DFT results

Task: estimate the PBE+D3(BJ) result for a Ti_Al center in AlBNP (space group P-6m2) (1 in 9).
Answer: length of lattice vector a 3.163 angstrom, cell length c 6.330 angstrom, avg. dopant–NN distance (3 neighbors) 1.883 angstrom and atomic volume change ΔΩ/Ω0 -2.674 %

Task: estimate the DFT (PBEsol) result for a Bi_W center in TaTiW2 (space group P2/m) (12.5% Bi).
Answer: length of lattice vector a 2.803 angstrom, unit-cell edge length b 4.502 angstrom, cell length c 5.339 angstrom, avg. dopant–NN distance (14 neighbors) 3.027 angstrom and atomic volume change ΔΩ/Ω0 3.227 %